Simulation summary

vapor-phase Al(SiH3)3 splitting into neutral Al(SiH3)2 and SiH3 fragments | r²SCAN-D4//ωB97X-D3(BJ) (remark: not checked against measurements) | bond dissociation energy at 0 K: 2.66 eV